First-principles data

| crystal | system | theory | remark | Al 2p3/2 BE (vs. E_vac of the adsorbate-free surface, one-point calibration to experiment) [eV] |
|---|---|---|---|---|
| bare α-Al2O3(0001) | surface Al atom (bonded to 3 O, and to F of the adsorbate; 0.2 Å above the adsorbate-free surface's top heavy atom) beside intact adsorbed CH3F, coverage 0.73 per nm² | PBEsol ΔSCF on r²SCAN+rVV10 geometries | its lab check passed, but had no case like this; its calibration, in a metal, may not carry over | 78.80 |
| HfO2(001) (monoclinic, hydroxylated, bridging OH at 7.6 nm⁻²) | Al atom (in CH3AlCl; bonded to C and Cl, and to 3 O of the surface) of the adsorbed product of the step O-H* + AlMe2Cl → O-AlMeCl* + CH4, adsorption density 0.95 nm⁻² | PBEsol ΔSCF on r²SCAN+rVV10 geometries | its lab check passed, but had no case like this; its calibration, in a metal, may not carry over; the product may have lower forms | 78.41 |